r²SCAN+U predicts that FeVO4 in Cc has a magnetization M of 0.00 Bohr magnetons per atom.